DFT results

r²SCAN with HSE06 band edges predicts that the S vacancy in CaCuFS (P4/nmm) (remark: further charges may be stable) has a number of unpaired electrons in the 0 charge state of 0.00, a number of unpaired electrons in the -1 charge state of 1 and a number of unpaired electrons in the -2 charge state of 0.00.

r²SCAN with HSE06 band edges gives Li on Sr's site in SrZrF6 (Cmme) a number of unpaired electrons in the +1 charge state of 0.00, a number of unpaired electrons in the 0 charge state of 1 and a number of unpaired electrons in the -1 charge state of 0.00.

r²SCAN with HSE06 band edges gives interstitial Si in Y2SiO5 (P21/c) (remark: further charges may be stable) a number of unpaired electrons in the +4 charge state of 0.00, a number of unpaired electrons in the +2 charge state of 0.00, a number of unpaired electrons in the -2 charge state of 0.00, a number of unpaired electrons in the -3 charge state of 1 and a number of unpaired electrons in the -4 charge state of 0.00.

r²SCAN with HSE06 band edges predicts that Si on Zn's site in Cu2ZnSiS4 (Pc) (remark: further charges may be stable) has a number of unpaired electrons in the +2 charge state of 0.00, a number of unpaired electrons in the 0 charge state of 0.00, a number of unpaired electrons in the -2 charge state of 0.00 and a number of unpaired electrons in the -3 charge state of 1.

r²SCAN+rVV10 with HSE06 band edges gives an In interstitial in As4Ca3In2 (Pnnm) a number of unpaired electrons in the +3 charge state of 0.00, a number of unpaired electrons in the +2 charge state of 1 and a number of unpaired electrons in the +1 charge state of 0.00.

r²SCAN with HSE06 band edges predicts that the O vacancy in orthorhombic barium carbonate (Pnma) (8d: 0.08, 0.04, 0.82) has a number of unpaired electrons in the +2 charge state of 0.00, a number of unpaired electrons in the +1 charge state of 1, a number of unpaired electrons in the 0 charge state of 0.00 and a number of unpaired electrons in the -1 charge state of 1.

r²SCAN with HSE06 band edges predicts that a Ga interstitial in Ca3Ga2N4 (C2/c) has a number of unpaired electrons in the +3 charge state of 0.00, a number of unpaired electrons in the +1 charge state of 0.00, a number of unpaired electrons in the -1 charge state of 0.00, a number of unpaired electrons in the -2 charge state of 1 and a number of unpaired electrons in the -3 charge state of 0.00.

r²SCAN with HSE06 band edges predicts that a N interstitial in tungsten dinitride (Fd-3m) (remark: further charges may be stable) has a number of unpaired electrons in the +1 charge state of 0.00 and a number of unpaired electrons in the 0 charge state of 1.

r²SCAN with HSE06 band edges predicts that the Ge vacancy in CdCu2GeS3Se (Cm) has a number of unpaired electrons in the +2 charge state of 0.00, a number of unpaired electrons in the +1 charge state of 1, a number of unpaired electrons in the 0 charge state of 0.00, a number of unpaired electrons in the -1 charge state of 3 and a number of unpaired electrons in the -2 charge state of 2.

r²SCAN with HSE06 band edges predicts that Li substituting for Be in bromellite (beryllium oxide) (remark: further charges may be stable) has a number of unpaired electrons in the 0 charge state of 1 and a number of unpaired electrons in the -1 charge state of 0.00.

r²SCAN with HSE06 band edges gives Ba substituting for K in F7KSc2 (Cmmm) (remark: further charges may be stable; Its formation energy is below zero at every Fermi level, so either the crystal takes up this defect in bulk, or a competing phase that would limit it isn't listed) a number of unpaired electrons in the +1 charge state of 0.00 and a number of unpaired electrons in the 0 charge state of 1.

r²SCAN with HSE06 band edges gives a lattice vacancy in c-silicon (remark: In silicon so small a cell misses the pairing of the vacancy's bonds, so +1 comes out stable, which it isn't, and in r2SCAN the levels were 0.4 eV off) a number of unpaired electrons in the +1 charge state of 1, a number of unpaired electrons in the 0 charge state of 0.00 and a number of unpaired electrons in the -1 charge state of 1.

r²SCAN with HSE06 band edges gives Hf substituting for Y in yttrium oxyfluoride (P21/c) a number of unpaired electrons in the +1 charge state of 0.00, a number of unpaired electrons in the 0 charge state of 1 and a number of unpaired electrons in the -1 charge state of 0.00.

r²SCAN with HSE06 band edges gives N substituting for Se in Mg2OSe (Pmmn) (remark: further charges may be stable) a number of unpaired electrons in the 0 charge state of 1 and a number of unpaired electrons in the -1 charge state of 0.00.

r²SCAN with HSE06 band edges predicts that interstitial Sr in SrAu2O4 (I41/a) (remark: further charges may be stable) has a number of unpaired electrons in the +2 charge state of 0.00, a number of unpaired electrons in the +1 charge state of 1 and a number of unpaired electrons in the 0 charge state of 0.00.

r²SCAN with HSE06 band edges predicts that Fe substituting for Ti in tetragonal barium titanate (P4mm) (remark: further charges may be stable; By its imaginary polar vibration the perfect crystal would distort at 0 K, and these numbers are for the undistorted form) has a number of unpaired electrons in the +1 charge state of 3, a number of unpaired electrons in the -1 charge state of 5 and a number of unpaired electrons in the -2 charge state of 4.

r²SCAN with HSE06 band edges predicts that a C interstitial defect in beta-silicon nitride has a number of unpaired electrons in the +4 charge state of 0.00, a number of unpaired electrons in the +3 charge state of 1, a number of unpaired electrons in the +2 charge state of 0.00, a number of unpaired electrons in the +1 charge state of 1, a number of unpaired electrons in the 0 charge state of 0.00 and a number of unpaired electrons in the -1 charge state of 1.

r²SCAN with HSE06 band edges predicts that Ca on Al's site in Ca2Al2O5 (Fmmm) (site 8g at 0.32 0 0) (remark: further charges may be stable) has a number of unpaired electrons in the 0 charge state of 1 and a number of unpaired electrons in the -1 charge state of 0.00.

r²SCAN with HSE06 band edges predicts that C on O's site in La6WO12 (R-3) (site 18f at 0.04 0.86 0.89) has a number of unpaired electrons in the +4 charge state of 0.00, a number of unpaired electrons in the +3 charge state of 1, a number of unpaired electrons in the +2 charge state of 0.00, a number of unpaired electrons in the +1 charge state of 1, a number of unpaired electrons in the 0 charge state of 0.00 and a number of unpaired electrons in the -2 charge state of 0.00.

r²SCAN with HSE06 band edges predicts that Zr on Mg's site in MgO (Fm-3m) has a number of unpaired electrons in the +2 charge state of 0.00, a number of unpaired electrons in the +1 charge state of 1 and a number of unpaired electrons in the 0 charge state of 2.

r²SCAN with HSE06 band edges predicts that a Bi interstitial in Bi4O11V2 (P-1) (remark: further charges may be stable) has a number of unpaired electrons in the +3 charge state of 0.00, a number of unpaired electrons in the +2 charge state of 1 and a number of unpaired electrons in the +1 charge state of 0.00.

r²SCAN with HSE06 band edges gives Ni substituting for Sc in pyrochlore-type scandium disilicate a number of unpaired electrons in the -1 charge state of 2 and a number of unpaired electrons in the -2 charge state of 1.

r²SCAN+rVV10 with HSE06 band edges predicts that Sb substituting for Te in AlAuTe2 (Ibam) has a number of unpaired electrons in the +1 charge state of 0.00, a number of unpaired electrons in the 0 charge state of 1 and a number of unpaired electrons in the -1 charge state of 0.00.

r²SCAN with HSE06 band edges gives an O interstitial in Al4BaO7 (Pmn21) (remark: further charges may be stable) a number of unpaired electrons in the +1 charge state of 1, a number of unpaired electrons in the 0 charge state of 0.00, a number of unpaired electrons in the -1 charge state of 1 and a number of unpaired electrons in the -2 charge state of 0.00.